crystal; system; method; remark; result
Si(CH3)3-NHSiH3 + 2 HF reaction (aqueous, Si-N cleavage, SiCN cluster model); 3 further explicit waters, etchant at 1 mol/L, its parts already together, associative path; LC-ωPBE-D3(BJ)/SMD//B3LYP-D4; "this method missed its lab check; ωB97M-V's Si-N barriers are far below those from measured etch rates"; "Gibbs free energy barrier at 25 °C (largest rise from the reactants or any preceding minimum) 34.8 kJ mol⁻¹; decadic logarithm of the Eyring–Polanyi rate per bond in s⁻¹ at 25 °C with the pre-formed etchant complex at 1 mol dm⁻³ 6.7"
the aqueous oxidation of the Si-Ge bond of SiH(OH)2-GeH3 (a cluster model of SiGe) by ClO⁻; 3 further explicit waters, etchant at 1 mol/L, multistep oxidation; ωB97M-V/C-PCM//B3LYP-D4; "this method missed its lab check; only the oxidant's O transfer was searched, and its Cl transfer may be much faster; ωB97M-V's barriers for Ge and SiGe are far above those from measured etch rates"; "Gibbs free energy barrier at 25 °C (largest rise from the reactants or any preceding minimum) 34.1 kJ mol⁻¹; lg(k/s⁻¹) per bond from Eyring theory at 25 °C and c(etchant) = 1 mol/L 6.8"